DFT results

Task: estimate the r2SCAN+rVV10 with HSE06 band edges result for the Bi(0001)–ML BiOI interface (remark: this method failed a lab check: a barrier's change between two contacts, against spectra).
Answer: Schottky barrier to the valence band 2.384 eV

Q: What does hybrid DFT (HSE06) give for I-42d CdSiAs2(110) deposited on I-42d AgAlS2(110) (remark: this method missed its lab check)?
A: The valence band lineup (CdSiAs2 measured from AgAlS2) is 1.05 eV and the conduction band lineup (CdSiAs2 measured from AgAlS2) is -0.67 eV.

Task: estimate the r2SCAN+rVV10 result for F-43m GaP(110) deposited on P-4m2 Si3Ge(112) [diamond structure (110)], fit 3 (remark: this method missed its lab check).
Answer: valence band lineup (GaP measured from Si3Ge) -0.62 eV and conduction band lineup (GaP measured from Si3Ge) 0.70 eV

Task: estimate the DFT (r2SCAN) result for Zr in place of Mo at the interface of Mo(110) on 4H-SiC(0001) (0.61×10¹⁴ per cm²) (remark: an idealized interface; this method failed its lab check on Si and Ge).
Answer: ΔΦ_Bn (doped − undoped) 0.04 eV

Q: What does r2SCAN+rVV10 with HSE06 band edges give for F-43m InSb(111)A deposited on P63/mmc MoS2(0001)?
A: The valence band lineup (InSb measured from MoS2) is 1.05 eV and the conduction band lineup (InSb measured from MoS2) is -0.31 eV.

Task: estimate the r2SCAN+rVV10 with HSE06 band edges result for the Cmcm CaAg(010)/Fm-3m ZrO2(111) interface (remark: this method failed a lab check: a barrier's change between two metals on one substrate).
Answer: Schottky barrier to the conduction band 0.27 eV and Schottky barrier to the valence band 4.73 eV

Task: estimate the r2SCAN+rVV10 result for a film of NiAl(110) on ZnO(11−20) (remark: this method failed its lab check).
Answer: work of separation (WoS) 1.69 J/m2, min(W_sep, 2γ_metal) 1.69 J/m2 and wetting angle θ 99 °

Task: estimate the r2SCAN+rVV10 result for a film of TiN(001) on Si2N2O(110) (remark: this method failed its lab check).
Answer: work of separation (WoS) 1.51 J/m2, min(W_sep, 2γ_metal) 1.51 J/m2 and wetting angle θ 99 °

Task: estimate the r2SCAN+rVV10 result for R-3m SrSn2As2(0001) on P42/mbc PdSe(110) (remark: this method failed a lab check: work of separation).
Answer: work of interfacial separation 0.44 J/m2

Q: What does r2SCAN+rVV10 give for P63/mmc Hf(0001) on F-43m SiGe(110)?
A: The minimum atom–atom distance between film and substrate is 2.54 Å and the interface dipole barrier is -0.14 eV.

Q: What does r2SCAN+rVV10 with HSE06 band edges give for Fm-3m Rb2Se(111) deposited on P42/mnm MnF2(101)?
A: The valence band lineup (Rb2Se measured from MnF2) is 1.07 eV and the conduction band lineup (Rb2Se measured from MnF2) is -1.12 eV.

Q: What does dielectric-dependent PBE0 give for a-Zr0.7Nb0.3O2.15 deposited on 4H-SiC (remark: a learned potential made the glass)?
A: The calculated E_g (insulator) is 5.053 eV.

Task: estimate the r2SCAN+rVV10 result for Pm-3m CsAu(110) on P63mc CdS(11-20).
Answer: work of interfacial separation 0.46 J/m2, minimum atom–atom distance between film and substrate 2.80 Å and interface dipole barrier -1.80 eV

Q: What does r2SCAN+rVV10 with HSE06 band edges give for Fm-3m GeTe(111) on R-3m RbSmO2(0001) (remark: 4f levels left out)?
A: The valence band lineup (GeTe measured from RbSmO2) is 0.45 eV and the conduction band lineup (GeTe measured from RbSmO2) is -4.16 eV.

Q: What does r2SCAN+rVV10 give for a film of TiAl(101) on V-terminated V3Si(111)?
A: The work of separation (WoS) is 3.55 J/m2, the min(W_sep, 2γ_metal) is 3.55 J/m2, the wetting angle θ is 43 ° and the metal–substrate distance is 1.84 Å.

Task: estimate the r2SCAN+rVV10 result for RuAl(110) on TeO2(101) (paratellurite structure) (remark: this method failed its lab check).
Answer: work of separation (WoS) 1.29 J/m2, min(W_sep, 2γ_metal) 1.29 J/m2 and wetting angle θ 121 °